[DFT (PBEsol)] MgZn₃S₄ (space group P3m1), neutral S-site vacancy (VS) (site 3 of 4), +1% biaxial strain in the (0001) plane, 32-atom supercell: average displacement of first-nearest-neighbor atoms away from the defect site = -0.188 angstrom, largest host-atom relaxation distance = 0.868 angstrom
[PBE+D3(BJ)] Ga₄Te₃S (space group P3m1), neutral Ga-site vacancy (VGa) (site 1 of 4), -2% biaxial strain in the (0001) plane, 32-atom supercell: average displacement of first-nearest-neighbor atoms away from the defect site = -0.564 angstrom, largest host-atom relaxation distance = 1.153 angstrom
[DFT (PBEsol)] Pt₂Si (space group Fmmm), neutral Pt-site vacancy (VPt), +1.2% biaxial strain in the (110) plane, 24-atom supercell: average displacement of first-nearest-neighbor atoms away from the defect site = -0.036 angstrom, largest host-atom relaxation distance = 0.072 angstrom
[DFT (PBEsol)] GaLuO₃ (space group Cm), neutral Ga-site vacancy (VGa) (4-fold site), 30-atom simulation cell: average displacement of first-nearest-neighbor atoms away from the defect site = 0.328 angstrom, largest host-atom relaxation distance = 0.407 angstrom
[DFT (PBE)] HfWN₂ (space group P6̄m2), neutral W antisite on the Hf site (WHf), 36-atom simulation cell: average displacement of first-nearest-neighbor atoms away from the defect site = -0.045 angstrom, largest host-atom relaxation distance = 0.052 angstrom
[PBE+D3(BJ)] Pb₂SnBr₂I₄ (space group P3m1), neutral I antisite on the Br site (IBr) (next to 3 Sn), 36-atom simulation cell: average displacement of first-nearest-neighbor atoms away from the defect site = 0.077 angstrom, largest host-atom relaxation distance = 0.120 angstrom
[DFT (PBE)] InGaAsSb (space group R3m), neutral As-on-In antisite, 28-atom cell: average displacement of first-nearest-neighbor atoms away from the defect site = -0.019 angstrom, largest host-atom relaxation distance = 0.040 angstrom
[DFT (PBEsol)] MgInAlO₄ (space group R3m), neutral O-site vacancy (VO) (next to 3 In and 1 Mg), 28-atom simulation cell: average displacement of first-nearest-neighbor atoms away from the defect site = -0.027 angstrom, largest host-atom relaxation distance = 0.055 angstrom
[DFT (PBEsol)] ScAlO₃ (space group R3c), neutral Al-site vacancy (VAl), 40-atom simulation cell: average displacement of first-nearest-neighbor atoms away from the defect site = 0.165 angstrom, largest host-atom relaxation distance = 0.285 angstrom
[rev-vdW-DF2] GeBiSb3Te7 (space group P3m1), neutral Sb vacancy (site 1 of 3), 36-atom cell: average displacement of first-nearest-neighbor atoms away from the defect site = -0.027 angstrom, largest host-atom relaxation distance = 0.192 angstrom
[DFT (PBE)] YRuBi (space group F4̄3m), neutral Y-site vacancy (VY), 24-atom simulation cell: average displacement of first-nearest-neighbor atoms away from the defect site = -0.079 angstrom, largest host-atom relaxation distance = 0.079 angstrom
[DFT (PBE)] Y2ScInN4 (space group I4/mmm), neutral Y vacancy, 32-atom cell: average displacement of first-nearest-neighbor atoms away from the defect site = 0.100 angstrom, largest host-atom relaxation distance = 0.169 angstrom
[DFT-LDA] Ru₄GeSi₃ (space group R3), neutral Ru-site vacancy (VRu) (next to 1 Ge, 6 Ru and 6 Si), 32-atom simulation cell: average displacement of first-nearest-neighbor atoms away from the defect site = -0.058 angstrom, largest host-atom relaxation distance = 0.187 angstrom
[DFT (PBEsol)] CaV₂O₆ (space group C2/m), neutral O-site vacancy (v(O)) (site 2 of 3), 27-atom simulation cell: average displacement of first-nearest-neighbor atoms away from the defect site = 0.143 angstrom, largest host-atom relaxation distance = 0.314 angstrom
[DFT-LDA] Sr₃ZrTi₂O₉ (space group P3̄m1), neutral Zr antisite on the Ti site (ZrTi), 30-atom simulation cell: average displacement of first-nearest-neighbor atoms away from the defect site = 0.087 angstrom, largest host-atom relaxation distance = 0.114 angstrom
[DFT-LDA] Si₉Ge₃N₁₆ (space group P1), neutral N-site vacancy (VN) (site 6 of 16), 28-atom simulation cell: average displacement of first-nearest-neighbor atoms away from the defect site = -0.084 angstrom, largest host-atom relaxation distance = 0.379 angstrom
[DFT (PBE)] MoWO₆ (space group P4mm), neutral W-site vacancy (VW), 32-atom simulation cell: average displacement of first-nearest-neighbor atoms away from the defect site = -0.005 angstrom, largest host-atom relaxation distance = 0.283 angstrom
[DFT (PBEsol)] NbVC₂ (space group R3̄m), neutral Nb-site vacancy (v(Nb)), 28-atom simulation cell: average displacement of first-nearest-neighbor atoms away from the defect site = -0.008 angstrom, largest host-atom relaxation distance = 0.125 angstrom
[DFT (PBE)] TiRuO₄ (space group P4̄2₁m), neutral Ti antisite on the Ru site (TiRu), 24-atom simulation cell: average displacement of first-nearest-neighbor atoms away from the defect site = -0.018 angstrom, largest host-atom relaxation distance = 0.096 angstrom
[DFT (PBE)] LaPd₃Se₄ (space group Pm3̄n), neutral Pd antisite on the Se site (PdSe), 32-atom simulation cell: average displacement of first-nearest-neighbor atoms away from the defect site = 0.098 angstrom, largest host-atom relaxation distance = 0.104 angstrom
[DFT (PBEsol)] Si₂CGe (space group P4̄m2), neutral C-site vacancy (VC), 32-atom simulation cell: average displacement of first-nearest-neighbor atoms away from the defect site = -0.211 angstrom, largest host-atom relaxation distance = 0.336 angstrom
[DFT (PBE)] Mn₃Ir (space group P6₃/mmc), neutral Ir antisite on the Mn site (IrMn), 24-atom simulation cell: average displacement of first-nearest-neighbor atoms away from the defect site = 0.034 angstrom, largest host-atom relaxation distance = 0.058 angstrom
[DFT (r2SCAN)] Ga₂AlAs₃ (space group P2₁), neutral Ga antisite on the Al site (GaAl), 24-atom simulation cell: average displacement of first-nearest-neighbor atoms away from the defect site = 0.003 angstrom, largest host-atom relaxation distance = 0.005 angstrom
[DFT (PBE)] PtPdTe₂Se₂ (space group Pm), neutral Pt-site vacancy (VPt), 24-atom simulation cell: average displacement of first-nearest-neighbor atoms away from the defect site = 0.148 angstrom, largest host-atom relaxation distance = 0.479 angstrom
[DFT (PBEsol)] ZrNbCN (space group P4/mmm), neutral Zr-site vacancy (VZr), +3.6% biaxial strain in the (001) plane of the ordered structure, 32-atom supercell: average displacement of first-nearest-neighbor atoms away from the defect site = 0.028 angstrom, largest host-atom relaxation distance = 0.091 angstrom
[DFT (PBE)] Mg₄CdS₅ (space group Cm), neutral S-site vacancy (VS) (site 3 of 5), 30-atom simulation cell: average displacement of first-nearest-neighbor atoms away from the defect site = -0.183 angstrom, largest host-atom relaxation distance = 0.254 angstrom
[DFT (PBE)] CsRbH2 (space group R-3m), neutral Rb-on-Cs antisite, 28-atom cell: average displacement of first-nearest-neighbor atoms away from the defect site = -0.091 angstrom, largest host-atom relaxation distance = 0.092 angstrom
[PBE+D3(BJ)] HfSnS₂Se₂ (space group P2/m), neutral S antisite on the Sn site (SSn), 24-atom simulation cell: average displacement of first-nearest-neighbor atoms away from the defect site = -0.086 angstrom, largest host-atom relaxation distance = 0.206 angstrom
[DFT (PBE)] NaAlSi (space group Cmme), neutral Na-site vacancy (VNa), -1% biaxial strain in the (110) plane, 24-atom supercell: average displacement of first-nearest-neighbor atoms away from the defect site = -0.052 angstrom, largest host-atom relaxation distance = 0.131 angstrom
[DFT (PBE)] In₂GaAlO₆ (space group R3), neutral Ga-site vacancy (VGa), 40-atom simulation cell: average displacement of first-nearest-neighbor atoms away from the defect site = 0.224 angstrom, largest host-atom relaxation distance = 0.344 angstrom
[DFT (PBE)] face-centered tetragonal In, neutral In vacancy (VIn), 27-atom simulation cell: average displacement of first-nearest-neighbor atoms away from the defect site = -0.054 angstrom, largest host-atom relaxation distance = 0.151 angstrom
[DFT (PBEsol)] PdCu₄Al₄Sn (space group Cm), neutral Al antisite on the Cu site (AlCu) (next to 4 Al, 3 Cu, 1 Pd and 2 Sn), 30-atom simulation cell: average displacement of first-nearest-neighbor atoms away from the defect site = 0.045 angstrom, largest host-atom relaxation distance = 0.141 angstrom